Simulation summary

compound	space group	system	functional	remark	result
SrPd4Ag	F-43m, no. 216	Cd substituting for Ag (CdAg), 25% Cd	AM05	-	density of states N(E) averaged over approximately E_F ± 0.4 eV 0.599 states/eV per atom
MoReS4	Pc, no. 7	-	optB88-vdW	-	density of states N(E) averaged over approximately E_F ± 0.4 eV 0.503 states/eV per atom
Ti5Cu3Al2	P3m1	neutral Al-on-Ti antisite (site 2 of 5), 40-atom cell	r²SCAN	-	density of states N(E) averaged over approximately E_F ± 0.4 eV 0.730 states/eV per atom
Fe2GaAl	Fm-3m	neutral Ga vacancy, 32-atom cell	AM05	-	density of states N(E) averaged over approximately E_F ± 0.4 eV 1.043 states/eV per atom; degree of spin polarisation around E_F -32.65 %; largest atomic spin magnetic moment 1.707 μB
CoIn8	P31m, no. 157	Mg substituting for In (MgIn) (next to 9 In), 1 in 24	PBEsol	-	density of states N(E) averaged over approximately E_F ± 0.4 eV 0.515 states/eV per atom
SrCoSeO6	P312, no. 149	neutral interstitial Li (Li_i), 27-atom cell	PBEsol	-	density of states N(E) averaged over approximately E_F ± 0.4 eV 0.375 states/eV per atom; degree of spin polarisation around E_F -62.53 %; M_tot per cell 2 μB; largest atomic spin magnetic moment 0.466 μB
WAs2	C2/m	Br substituting for As (6-fold site), 1 in 24	LDA	-	density of states N(E) averaged over approximately E_F ± 0.4 eV 0.470 states/eV per atom
La2Rh3ZnSi4	P-4m2, no. 115	neutral Zn monovacancy (VZn), 40-atom cell	HSE06	-	density of states N(E) averaged over approximately E_F ± 0.4 eV 0.505 states/eV per atom
Hf3Si2	P4/mbm, no. 127	-	r²SCAN	-	density of states N(E) averaged over approximately E_F ± 0.4 eV 0.619 states/eV per atom
NbIr3	R-3m, no. 166	-	OFR2	-	density of states N(E) averaged over approximately E_F ± 0.4 eV 0.426 states/eV per atom
V4W3Mn	P4/mmm	neutral W vacancy (8-fold site), 32-atom cell	HSE06	-	density of states N(E) averaged over approximately E_F ± 0.4 eV 0.606 states/eV per atom
Sc2Pt3CuSi4	P-4m2, no. 115	neutral antisite Sc on the Pt sublattice (ScPt) (5-fold site), 40-atom cell	vdW-DF3-opt2	-	density of states N(E) averaged over approximately E_F ± 0.4 eV 0.450 states/eV per atom
TiP-type zirconium monophosphide	-	Sc substituting for Zr (ScZr), 6.25% Sc	MGGAC	doubtful: differences from other cells or methods may come from unequal k-meshes, smearings or other settings	density of states N(E) averaged over approximately E_F ± 0.4 eV 0.306 states/eV per atom
BaNi3	P63/mmc, no. 194	La substituting for Ba (LaBa), 1 in 8	HSEsol	-	density of states N(E) averaged over approximately E_F ± 0.4 eV 0.542 states/eV per atom
SrAgAl6	P4/mmm, no. 123	neutral Sr monovacancy (VSr), 32-atom cell	HSE06	-	density of states N(E) averaged over approximately E_F ± 0.4 eV 0.251 states/eV per atom
Mo2GaC MAX phase	-	Si substituting for Ga (SiGa), 1 in 8	HSE06	-	density of states N(E) averaged over approximately E_F ± 0.4 eV 0.427 states/eV per atom
anti-CdI2-type dititanium monoxide	-	F substituting for O (FO), 1 in 9	r2SCAN+rVV10	-	density of states N(E) averaged over approximately E_F ± 0.4 eV 0.402 states/eV per atom
MgSc2Ni	P4/mmm, no. 123	neutral interstitial H (H_i), 32-atom cell	HISS	-	density of states N(E) averaged over approximately E_F ± 0.4 eV 0.491 states/eV per atom
TiTa2Nb3C3	R3, no. 146	-	PBEsol	-	density of states N(E) averaged over approximately E_F ± 0.4 eV 0.568 states/eV per atom
Fr2CuF6	Fm-3m, no. 225	-	PBEsol	-	density of states N(E) averaged over approximately E_F ± 0.4 eV 0.340 states/eV per atom; degree of spin polarisation around E_F 83.02 %; largest atomic spin magnetic moment 0.498 μB
Pd7Ge	Fm-3m	Ga substituting for Ge, 1 in 4	PBEsol	-	density of states N(E) averaged over approximately E_F ± 0.4 eV 1.125 states/eV per atom
ScZrIrAg	F-43m, no. 216	neutral Ag monovacancy (VAg), 32-atom cell	PBEsol	-	density of states N(E) averaged over approximately E_F ± 0.4 eV 0.769 states/eV per atom
D024 TiPt3	P63/mmc	Na substituting for Pt (site 1 of 2), 8.33% Na	MS-PBEl	doubtful: the average over energy may be far from the value at the Fermi level itself, and can even change the other way	density of states N(E) averaged over approximately E_F ± 0.4 eV 0.466 states/eV per atom
PdAgO3	Cmmm, no. 65	-	r²SCAN	doubtful: the average over energy may be far from the value at the Fermi level itself, and can even change the other way	density of states N(E) averaged over approximately E_F ± 0.4 eV 0.382 states/eV per atom